## NbVS5 (P21/m, no. 11)
HSE12 results
remark: doubtful: it includes the strain energy of another functional's geometry
energy of mixing from V2S5 and Nb2S5 in the P21/m structure: 21.00 meV/atom